Computed values

At the optB88-vdW//rev-vdW-DF2 level, the reaction MoH(EtCp)* → MoH* + (EtCp)* on Mo(110) (remark: the same calculation in rev-vdW-DF2 missed its lab check; the saddle has no imaginary mode on a rigid slab) shows a transition-state energy relative to the adsorbed reactant of 0.42 eV.